First-principles data

HSE06 run on 3C-SiC (F4̄3m), substitutional Pt impurity at the Si site (PtSi), 3C polytype, charge +1, spin 1/2, about C1 symmetry, nucleus: Si with 4 C at 1.88 to 1.90 Å, 3.15 Å from the atom with the most spin finished: net unpaired spin inside the atomic Voronoi polyhedron = 0.015 electrons, l = 0 projected spin population in the atom's PAW sphere = 0.002 electrons, net p-electron spin within the atom's projector augmented-wave sphere = 0.003 electrons, d-orbital spin population in the atom's PAW sphere = 0.003 electrons